According to DFT-LDA, the Vac_Si⁰ defect (site 2 of 4) in Ge₅Si₄C (Imm2) (50-atom cell) has a density of states within about 0.4 eV of the Fermi energy of 0.111 states/eV per atom.
At the mBEEF level, a neutral Pd vacancy (site 5 of 5) in Mg3Pd12Al (P4/mmm) (32-atom cell) shows a density of states within about 0.4 eV of the Fermi energy of 0.747 states/eV per atom.